Formula	Case	Theory	Remark	Energy difference ΔE with respect to H at the surface adsorption site [eV]
interstitial hydrogen just below the silicon-terminated (112) surface of tetragonal WSi2	least strongly bound atom of the H adlayer (9.7 nm⁻², 8 per cell), lowest-energy site at a depth of 2.15 to 4.3 Å, other adatoms remaining on the surface	r2SCAN+rVV10 on rescaled rev-vdW-DF2 geometries	the same calculation in rev-vdW-DF2 missed its lab check on pure metals	1.54
subsurface interstitial H under the Pt(111) surface	the most weakly bound atom of an adsorbed layer of 14.8 H atoms/nm² (7 per cell), with the others left on the surface, most stable site up to 2.15 Å deep	rev-vdW-DF2	this method missed its lab check on pure metals	0.65
subsurface interstitial H under the Al-terminated θ-CuAl2(001) surface	the most weakly bound atom of an adsorbed layer of 9.6 H atoms/nm² (7 per cell), with the others left on the surface, most stable site 2.15 to 5 Å deep	rev-vdW-DF2	this method missed its lab check on pure metals	0.40
subsurface interstitial H in stepped Mo(321)	least strongly bound atom of the H adlayer (10.8 nm⁻², 6 per cell), lowest-energy site at a depth of 2.15 to 4.3 Å, other adatoms remaining on the surface	r2SCAN+rVV10 on rescaled rev-vdW-DF2 geometries	the same calculation in rev-vdW-DF2 missed its lab check on pure metals	1.30
H at a subsurface interstitial site of Rh(111)	weakest-bound H at 10.6 atoms/nm² (6/cell), most stable subsurface site at depth ≤ 2.15 Å, others still adsorbed	BEEF-vdW on rescaled rev-vdW-DF2 geometries	the same calculation in rev-vdW-DF2 missed its lab check on pure metals	0.62
subsurface interstitial H under the Ru/Si-terminated CsCl-type RuSi(110) surface	weakest-bound H at 9.6 atoms/nm² (7/cell), most stable subsurface site at depth ≤ 2.15 Å, others still adsorbed	BEEF-vdW on rescaled rev-vdW-DF2 geometries	the same calculation in rev-vdW-DF2 missed its lab check on pure metals	1.28
H at a subsurface interstitial site of Ir(111)	least strongly bound atom of the H adlayer (15.5 nm⁻², 9 per cell), lowest-energy site at a depth of 2.15 to 4.3 Å, other adatoms remaining on the surface	BEEF-vdW on rescaled rev-vdW-DF2 geometries	the same calculation in rev-vdW-DF2 missed its lab check on pure metals	1.28
subsurface interstitial H under the Ni-terminated δ-Ni2Si(100) surface	axes b < a < c, 1.9 H atoms/nm², most stable site 2.15 to 4.3 Å deep	rev-vdW-DF2	this method missed its lab check on pure metals	1.16